First-principles data

monoclinic InSbSe3 [#11] was studied in r2SCAN+D3(BJ), where its average distance between In and its 6 nearest neighbours equals 2.787 angstrom.